Calculated properties

SevenNet-0 (machine-learned potential) predicts that monoclinic Rh4Co4W (Cm) ((100) in-plane biaxial strain of -1%) has a mean in-plane stress σ∥ (positive = tensile) of -3.976 GPa.
r2SCAN meta-GGA predicts that tetragonal PbPd5As (P4/mmm) ((001) in-plane biaxial strain of -1.6%) has a mean in-plane stress σ∥ (positive = tensile) of -3.405 GPa.
r2SCAN meta-GGA predicts that cubic ReSTe (F-43m) ((111) biaxial strain, ε∥ = +3%, ε⊥ = 0) has a mean in-plane stress σ∥ (positive = tensile) of 4.842 GPa.
GGA-PBEsol gives rhombohedral Ga2In2SeTe3 (R3m) ((0001) in-plane biaxial strain of -1.2%) a mean in-plane stress σ∥ (positive = tensile) of -0.840 GPa.
GGA-PBEsol gives trigonal AlIn2N2As (P3m1) ((0001) biaxial strain, ε∥ = +2%, ε⊥ = 0) a mean in-plane stress σ∥ (positive = tensile) of 4.119 GPa.
rigid-ion Morse (force field) predicts that monoclinic SnSi3O8 (C2) ((001) biaxial strain, ε∥ = +4.5%, ε⊥ = 0) has a mean in-plane stress σ∥ (positive = tensile) of 1.286 GPa.
rigid-ion Morse (force field) predicts that high-pressure clinoenstatite (magnesium metasilicate) ((100) in-plane biaxial strain of -1%) has a mean in-plane stress σ∥ (positive = tensile) of -1.873 GPa.
r2SCAN meta-GGA gives FeSi-type chromium monosilicide ((111) in-plane biaxial strain of +3%) a mean in-plane stress σ∥ (positive = tensile) of 11.32 GPa.
GGA-PBEsol gives Sc5CoGa4 (P4/mmm) (-3% biaxial strain in the (001) plane) a mean in-plane stress σ∥ (positive = tensile) of -2.244 GPa.
GGA-PBEsol predicts that tetragonal CoOs4Hf5 (P4/mmm) ((001) in-plane biaxial strain of +3%) has a mean in-plane stress σ∥ (positive = tensile) of 12.66 GPa.
r2SCAN-L predicts that hexagonal GaPdY (P-62m) ((0001) in-plane biaxial strain of -2.4%) has a mean in-plane stress σ∥ (positive = tensile) of -2.898 GPa.
GGA-PBEsol predicts that trigonal Ni2Pd (P-3m1) ((0001) in-plane biaxial strain of -0.75%) has a mean in-plane stress σ∥ (positive = tensile) of -3.188 GPa.
GGA-PBEsol gives monoclinic Pt5Yb (Cm) ((001) biaxial strain, ε∥ = +2%, ε⊥ = 0) a mean in-plane stress σ∥ (positive = tensile) of 8.100 GPa.
r2SCAN meta-GGA predicts that inverse Heusler CoMn2Ge (F-43m) ((001) in-plane biaxial strain of -2.25%) (remark: doubtful: the run may have ended in a false, metastable or unconverged electronic or spin state) has a mean in-plane stress σ∥ (positive = tensile) of -0.177 GPa.
PBEsol+D3(BJ) gives half-Heusler MgCuSb (F-43m) (+1.5% biaxial strain in the (001) plane) (remark: doubtful) a mean in-plane stress σ∥ (positive = tensile) of 1.944 GPa.
r2SCAN meta-GGA predicts that tetragonal ZrHf3O8 (P-4m2) ((001) in-plane biaxial strain of -1%) has a mean in-plane stress σ∥ (positive = tensile) of -6.380 GPa.
GGA-PBEsol predicts that tetragonal Co2UGe2 (I4/mmm) ((001) in-plane biaxial strain of +2.4%) has a mean in-plane stress σ∥ (positive = tensile) of 4.283 GPa.
r2SCAN meta-GGA gives tetragonal PdRhLaSbAs (P4/nmm) ((001) in-plane biaxial strain of -4.5%) a mean in-plane stress σ∥ (positive = tensile) of -7.599 GPa.
r2SCAN meta-GGA gives tetragonal Ru4RhHf5 (P4/mmm) ((001) biaxial strain, ε∥ = +2%, ε⊥ = 0) a mean in-plane stress σ∥ (positive = tensile) of 9.328 GPa.
GGA-PBEsol gives monoclinic RuKO3 (P2_1/c) ((001) biaxial strain, ε∥ = +1%, ε⊥ = 0) a mean in-plane stress σ∥ (positive = tensile) of 0.662 GPa.
GGA-PBEsol predicts that tetragonal NiCo2Fe (I-4m2) ((001) in-plane biaxial strain of -0.8%) (remark: doubtful) has a mean in-plane stress σ∥ (positive = tensile) of -2.244 GPa.
GGA-PBEsol gives tetragonal Ag2Pd3 (P4/mmm) ((001) in-plane biaxial strain of +2%) a mean in-plane stress σ∥ (positive = tensile) of 2.227 GPa.
GGA-PBEsol predicts that FeZn6 (Fm-3m) (+1% biaxial strain in the (111) plane) has a mean in-plane stress σ∥ (positive = tensile) of 2.173 GPa.
GGA-PBEsol gives double perovskite La2MgGeO6 ((0001) biaxial strain, ε∥ = -3%, ε⊥ = 0) a mean in-plane stress σ∥ (positive = tensile) of -13.82 GPa.
r2SCAN meta-GGA gives trigonal Ga2Pd4Mg3 (P-3m1) ((0001) biaxial strain, ε∥ = +2.4%, ε⊥ = 0) a mean in-plane stress σ∥ (positive = tensile) of 5.884 GPa.